| Crystal | Symmetry | Theory | Softest optical mode frequency at q = 0 (negative if unstable) [cm⁻¹] |
|---|---|---|---|
| Ni5Ag | P4/mmm | GGA-PBEsol | 90.41 |